{"compound": "Pd3In", "space_group": "Pmmn", "method": "PET-MAD-S 1.6 (machine-learned potential)", "incompressibility [GPa]": 139}
{"compound": "intermetallic Ca2Ni", "space_group": "I4/mcm", "method": "DFT (PBEsol)", "incompressibility [GPa]": 38}
{"compound": "KSnHI2", "space_group": "P21/m", "method": "rVV10", "incompressibility [GPa]": 13}
{"compound": "BaGd2O3 (barium gadolinium oxide)", "space_group": "P-3m1", "method": "DFT (r2SCAN)", "remark": "not the ground state", "incompressibility [GPa]": 98}
{"compound": "Hf3S4Se2", "space_group": "P3m1", "method": "rVV10", "incompressibility [GPa]": 38}
{"compound": "intermetallic LiZnSn", "space_group": "F-43m", "method": "PET-OMAD-S (machine-learned potential)", "incompressibility [GPa]": 42}
{"compound": "SnGe2As3", "space_group": "Cm", "method": "rVV10", "incompressibility [GPa]": 35}
{"compound": "RbMgP (rubidium magnesium phosphide)", "space_group": "P4/nmm", "method": "DFT (PBEsol)", "incompressibility [GPa]": 28}
{"compound": "Fr2AsOClF4", "space_group": "I4mm", "method": "DFT (PBEsol)", "incompressibility [GPa]": 12}
{"compound": "intermetallic Ta3In", "space_group": "P4/mmm", "method": "SOGGA", "incompressibility [GPa]": 175}
{"compound": "WGeSi", "space_group": "I4mm", "method": "PET-OMAD-S (machine-learned potential)", "incompressibility [GPa]": 200}
{"compound": "KScTe2 (potassium scandium telluride)", "space_group": "P6_3/mmc", "method": "MACE-MPA-0 (machine-learned potential)", "incompressibility [GPa]": 29}
{"compound": "Mg4LaSi3 (magnesium lanthanum silicide)", "space_group": "P4/mmm", "method": "PET-MAD-S 1.6 (machine-learned potential)", "incompressibility [GPa]": 63}
{"compound": "ordered Mg0.2Zn0.6Cd0.2Te", "space_group": "P1", "method": "DFT (PBEsol)", "incompressibility [GPa]": 45}
{"compound": "ordered Sr0.5Ca0.5Ru2P2", "space_group": "Cmmm", "method": "DFT (LDA)", "incompressibility [GPa]": 109}
{"compound": "KTlBr2 (potassium thallium bromide)", "space_group": "P4/mmm", "method": "DFT (r2SCAN)", "incompressibility [GPa]": 18}
{"compound": "TiVSn2O8 (titanium vanadium tin oxide)", "space_group": "Immm", "method": "PBE0", "incompressibility [GPa]": 237}
{"compound": "RhCo2Al4", "space_group": "R-3m", "method": "SevenNet-l3i5 (machine-learned potential)", "incompressibility [GPa]": 148}
{"compound": "intermetallic Ca3Mg4Ag2La3", "space_group": "Imm2", "method": "DFT (PBEsol)", "incompressibility [GPa]": 37}
{"compound": "V2TaWGe8 (vanadium tantalum tungsten germanide)", "space_group": "P-1", "method": "DFT (PBEsol)", "incompressibility [GPa]": 162}
{"compound": "ordered ZrSSe0.5Te0.5", "space_group": "P3m1", "method": "rVV10", "incompressibility [GPa]": 35}
{"compound": "intermetallic InTiZnGa", "space_group": "Pmmm", "method": "PET-MAD-S 1.6 (machine-learned potential)", "incompressibility [GPa]": 87}
{"compound": "Y3Pt2CuAl3", "space_group": "P-62m", "method": "MACE-MPA-0 (machine-learned potential)", "incompressibility [GPa]": 93}
{"compound": "InGaAlN3 (indium gallium aluminum nitride)", "space_group": "Cm", "method": "PET-OMAD-S+D3(BJ) (machine-learned potential)", "incompressibility [GPa]": 174}
{"compound": "Zr3C2", "space_group": "P-3m1", "method": "PET-MAD-S 1.6 (machine-learned potential)", "incompressibility [GPa]": 119}
{"compound": "intermetallic MoIr5", "space_group": "Cmmm", "method": "hybrid DFT (HSE06)", "incompressibility [GPa]": 380}
{"compound": "intermetallic Pd2Cu2InSn", "space_group": "I4mm", "method": "DFT (PBEsol)", "incompressibility [GPa]": 128}
{"compound": "intermetallic MgTi2Ir", "space_group": "Fm-3m", "method": "PET-OMAD-S (machine-learned potential)", "incompressibility [GPa]": 150}
{"compound": "Sc4SnC2Sb", "space_group": "P-6m2", "method": "hybrid DFT (HSE06)", "incompressibility [GPa]": 105}
{"compound": "CuGa3P2Te2", "space_group": "P-4m2", "method": "DFT (PBEsol)", "incompressibility [GPa]": 69}
{"compound": "NaLiSnO3 (sodium lithium tin oxide)", "space_group": "C2", "method": "SevenNet-0 (machine-learned potential)", "incompressibility [GPa]": 61}
{"compound": "intermetallic RuIr", "space_group": "P4/mmm", "method": "PET-OMAD-S (machine-learned potential)", "incompressibility [GPa]": 345}